| compound | space group | system | functional | remark | surface energy γ [J m⁻²] | experimental value |
|---|---|---|---|---|---|---|
| Zn2Ge2AsP3 | C2, monoclinic | (40-1) slab | r²SCAN | - | 0.88 | - |
| AlCr(BO3)2 | C2/m | (20-1) surface | r²SCAN | - | 1.18 | - |
| LaPrNiN2 | Pnma | (210) surface, no spin | r²SCAN | - | 0.92 | - |
| InMgAc2 | Fm-3m, cubic | (331) slab | GGA-PBEsol | - | 0.83 | - |
| Co3Ge4Si3 | Im-3m | (100) surface, no spin | r²SCAN | - | 1.09 | - |
| LaSiP2F | Pca21, orthorhombic | (100) slab | r²SCAN | - | 0.73 | - |
| Pd3B2 | R-3c | (11-26) surface | r²SCAN | - | 1.51 | - |
| Rb3As4OCl6F7 | P1, triclinic | (1-21) slab | r²SCAN | - | 0.09 | - |
| AlGa2Fe | P-421m, tetragonal | (001) slab, spin polarisation off | r²SCAN | may be polar | 1.74 | - |
| GeBrCl | R3m | (0001) surface | r²SCAN | - | 0.03 | - |
| Na4F | Cmcm, orthorhombic | (010) slab | r²SCAN | - | 0.08 | - |
| Nb2LaSrO3N3 | P1, triclinic | (001) slab | r²SCAN | - | 1.23 | - |
| Zr2Al5Si | C2/m | (110) surface | r²SCAN | - | 1.62 | - |
| MgCa3O | Pm-3m, cubic | (100) slab | r²SCAN | - | 0.60 | - |
| perovskite ZrBaS3 | Pnma, orthorhombic | (010) slab | r2SCAN+rVV10 | may be polar | 0.75 | - |
| tetragonal Ta | P42/mnm, tetragonal | (301) slab | r²SCAN | - | 2.85 | Ta (bcc, Im-3m): mean surface energy = 2.9 J/m² (best value, extrapolated to 0 K) |